Computed values

the transition state of the gas-phase reaction MoCp2 + SiH(OSiH3)3 → MoH(Si(OSiH3)3)Cp2 (triplet path; second reactant: a molecular model of a hydride; surface modeled: silica) was studied in ωB97X-D3(BJ), where its H-Si distance (breaking bond) equals 1.51 Å, its H-Si Mayer bond order (breaking bond) equals 0.74, its Mo-H distance (forming bond) equals 2.12 Å, its Mo-H Mayer bond order (forming bond) equals 0.19, its Mo-Si distance (forming bond) equals 2.89 Å and its Mo-Si Mayer bond order (forming bond) equals 0.35.